Formula, Symmetry, Case, Theory, Remark, Result, experimental value
Sr10MgCd, I4/mmm, -, HSE06, -, volume 49.8 Å³ per atom, -
Fe2 Mg1 O3, No. 71, -, GGA-PBEsol, -, volume 9.5 Å³ per atom, -
Ge3 Ru4 Zr1, No. 229, -, r²SCAN, -, density 10.29 g/cm³; mean distance to the nearest neighbour 2.654 Å; lattice constant a 6.129 Å; mean distance from Ge to its 8 nearest neighbours 2.654 Å; mean distance from Zr to its 8 nearest neighbours 2.654 Å, -
ordered TaZr0.5Ti0.5N2, No. 156, -, HSE06, -, theoretical band gap 0.00 eV, -
Ga1 H5 K2, No. 123, -, PET-MAD-S 1.6+D3(BJ) (machine-learned potential), -, bulk modulus 19 GPa, -
Ge1 Li1 N1 O1, No. 59, -, GGA-PBEsol, -, shear modulus (Hill average) 111.8 GPa; Young's modulus (Hill average) 265.1 GPa; Poisson's ratio (Hill average) 0.185; longitudinal speed of sound in a polycrystal 7.445 km/s; transverse speed of sound in a polycrystal 4.629 km/s, -
ordered InP0.5Sb0.5, No. 122, -, PBEsol+D3(BJ), doubtful: it includes the strain energy of another functional's geometry, energy of formation -0.05 eV per atom, -
Al3 Ge1 Ru4, No. 123, -, AM05, doubtful: it includes the strain energy of another functional's geometry, energy of formation -0.57 eV per atom, -
Bi1 S2 Sb1 Te1, No. 10, -, optB86b-vdW, -, energy of formation -0.29 eV per atom, -
Br1 Ca1 Cl1 H4 O2, No. 8, -, HSE06, doubtful, hole mass (harmonic mean over directions) 1.829 m_e, -
B1 Pt1, No. 194, -, HSE06, -, density of states within about 0.2 eV of the Fermi level 0.305 states/eV per atom; mean Fermi velocity 8.063 10⁵ m/s, -
ordered MgSe0.4Te0.6, No. 119, -, HISS, -, theoretical band gap 3.46 eV, -
Hf1 Pt1 Se3 Te1, No. 156, ε_biax = -0.75% in the (0001) plane, r²SCAN+D3(BJ), -, lattice constant a 3.772 Å; lattice constant c 12.05 Å; density 8.253 g/cm³; mean distance to the nearest neighbour 2.622 Å; shortest distance from Pt to its first shell of neighbours 2.551 Å; longest distance from Pt to its first shell of neighbours 2.618 Å, -
ε1-Cu3Ge, No. 59, ε_biax = -1.5% in the (001) plane, PBEsol+D3(BJ), -, density of states within about 0.2 eV of the Fermi level 0.273 states/eV per atom, -
orthorhombic PbCl2, -, -, HSE06, -, theoretical band gap 4.84 eV, "band gap = 4.88 eV (orthorhombic, 298 K)"
chalcopyrite ZnSnN2, -, "+1% (001) biaxial strain, out-of-plane dimension fixed", r²SCAN, without LO-TO splitting, top optical phonon 646 cm⁻¹, -